Sr2MgTeO6(001) surface (space group C2/m), outermost layer half a plane of Mg, subsurface O, from the bulk band edges by r²SCAN -> E_vac − E_CBM 1.06 eV